First-principles data

ωB97X-D3(BJ) run on gaseous Zn(NH2)2⁺, doublet, cation of: diamidozinc finished: distance from the zinc centre to a ligand nitrogen atom = 1.799 Å, ∠N–Zn–N = 180 °
ωB97X-D3(BJ) run on gas-phase protolytic ligand exchange between Zn(C2H5)2 and HN(CH3)2 forming Zn(N(CH3)2)(C2H5) and C2H6 finished: distance between the newly bonded Zn and N atoms in the first product = 1.82 Å, Mayer's bond order for the new zinc-nitrogen bond in the first-listed product = 0.98, Zn Hirshfeld charge (first product) = 0.50 e, newly formed H–C bond distance in product 2 = 1.10 Å, second-product Mayer bond order for the newly created H–C bond = 0.98
PBE0-D3(BJ) run on gaseous Zn(NiPr2)2 finished: d_Zn-N (central atom-ligand bond) = 1.804 Å, intrinsic atomic orbital charge on the central Zn = 1.33 e, q_Bader(Zn), central atom = 1.06 e
PBE0-D3(BJ) run on gaseous Zn(hmds)2, hmds: bis(trimethylsilyl)amido finished: d_Zn-N (central atom-ligand bond) = 1.811 Å, intrinsic atomic orbital charge on the central Zn = 1.37 e, q_Bader(Zn), central atom = 1.10 e
PBE0-D3(BJ) run on gaseous Zn(NMe2) finished: d_Zn-N (central atom-ligand bond) = 1.901 Å, intrinsic atomic orbital charge on the central Zn = 0.63 e, q_Bader(Zn), central atom = 0.44 e
ωB97X-D3(BJ) run on gaseous Zn(NCO), name: (isocyanato)zinc finished: Zn–N distance = 1.857 Å
ωB97X-D3(BJ) run on gaseous Zn(NEt2)2, name: bis(diethylamido)zinc finished: distance from the zinc centre to a ligand nitrogen atom = 1.814 Å, ∠N–Zn–N = 180 °
ωB97X-D3(BJ) run on Zn(CH3)2 + N2H4 → Zn(NH2NH)(CH3) + CH4 (gas-phase protonolysis) finished: distance between the newly bonded Zn and N atoms in the first product = 1.82 Å, Mayer's bond order for the new zinc-nitrogen bond in the first-listed product = 0.99, Zn Hirshfeld charge (first product) = 0.51 e, newly formed H–C bond distance in product 2 = 1.10 Å, second-product Mayer bond order for the newly created H–C bond = 1.00